Simulation summary

Formula & Space group & Theory & Volume-normalised absorption cross-section of a small spherical particle in water over 400–700 nm [μm²/μm³] & Volume-normalised absorption cross-section of a small spherical particle in water over 700–1350 nm [μm²/μm³] \\
\hline
tetragonal InZn$_8$Ni$_4$ & I4/mmm, #139 & r²SCAN & 15 & 5.1 \\